Crystal; Symmetry; Case; Functional; Result
O₂SbSc₄Te; No. 187; -; SevenNet-0 (machine-learned potential); lowest optical phonon at the zone centre (negative if imaginary) 55.93 cm⁻¹
Au₂CrO₂; No. 164; +1% biaxial strain parallel to (0001); CHGNet 0.3.0 (machine-learned potential); lowest optical phonon at the zone centre (negative if imaginary) -33.77 cm⁻¹
NbS₃SeW; No. 156; -; rVV10; lowest optical phonon at the zone centre (negative if imaginary) 23.01 cm⁻¹
AlInZn; No. 129; -; hybrid DFT (HSE06); lowest optical phonon at the zone centre (negative if imaginary) 38.39 cm⁻¹
Hf3Sn; P63/mmc; -; SevenNet-l3i5 (machine-learned potential); lowest optical phonon at the zone centre (negative if imaginary) 29.79 cm⁻¹
Ti2NiAg; Fm-3m; -; DFT (PBEsol); lowest optical phonon at the zone centre (negative if imaginary) 47.10 cm⁻¹
BiKTe₂; No. 160; -; DFT (PBEsol); "lowest optical phonon at the zone centre (negative if imaginary) 67.18 cm⁻¹; mean lattice thermal conductivity at 300 K 1.416 W/(m K); lattice thermal conductivity across the c axis at 300 K 1.573 W/(m K); mean lattice thermal conductivity at 300 K with a single isotope of each element 1.426 W/(m K)"
LiNaS₂; No. 187; -; BEEF-vdW; lowest optical phonon at the zone centre (negative if imaginary) 74.89 cm⁻¹
Cd₅Se₂Te₃; No. 160; -; DFT (r2SCAN); "lowest optical phonon at the zone centre (negative if imaginary) 21.46 cm⁻¹; mean lattice thermal conductivity at 300 K 4.041 W/(m K); lattice thermal conductivity across the c axis at 300 K 4.166 W/(m K); lattice thermal conductivity along the c axis at 300 K 3.792 W/(m K); mean lattice thermal conductivity at 300 K with a single isotope of each element 4.095 W/(m K)"
rutile molybdenum(IV) oxide; No. 136; -; DFT (PBEsol); lowest optical phonon at the zone centre (negative if imaginary) 145.8 cm⁻¹
kesterite Ag₂S₄SiZn; -; ε_[110] = -0.8%, uniaxial; DFT (PBEsol); lowest optical phonon at the zone centre (negative if imaginary) 31.67 cm⁻¹
Bi₂BrClO₂; No. 99; -; DFT (PBEsol); "lowest optical phonon at the zone centre (negative if imaginary) 68.09 cm⁻¹; mean electronic relative permittivity 6.497; long-wavelength refractive index (mean over directions) 2.549; birefringence (extraordinary less ordinary index) -0.354"